Calculated properties

an O vacancy with added H near the interface of Al2O3 on GaN(0001), 1.1 Å into the amorphous Al2O3 from interface 1, the Ga face, (0001), of GaN against Al2O3 | r2SCAN (remark: one site in one model; includes a wider rearrangement of the stack; a lower structure may be missing; not checked against measurements) | E_bind(H) (isolated-atom reference, exothermic positive, E_F at midgap of GaN) 2.90 eV
C on Si's site with added H near the interface of nitrided SiO2 on the polar faces of 4H-SiC, 4H-SiC (0001) Si-face/SiO2 after nitridation, interface 1, 5.8 Å into the 4H-SiC | r2SCAN (remark: one site in one model; not checked against measurements) | E_b(H) at constant q = +1 (vs. free H atom, E_b > 0 means bound) 3.55 eV | E_b(H) at constant q = 0 (vs. free H atom, E_b > 0 means bound) 2.19 eV | E_b(H) at constant q = -1 (vs. free H atom, E_b > 0 means bound) 2.81 eV | hydrogen binding energy referenced to the isolated atom (ε_F = E_VBM of 4H-SiC, positive if favorable) 3.27 eV | H binding energy relative to the gas-phase atom (positive when bound, E_F midway between the VBM and CBM of 4H-SiC) 2.19 eV | binding energy relative to an isolated H atom with the Fermi level at the conduction band minimum of 4H-SiC (positive = bound) 2.46 eV